Li2TeI6 in #148 by HSE06+D3 => theoretical smallest direct gap 2.729 eV, hole mass (harmonic mean over directions) 1.419 m_e, shear modulus (Hill average) 5.81 GPa, Young's modulus (Hill average) 14.47 GPa, elastic constant C11 30.07 GPa, elastic constant C12 7.61 GPa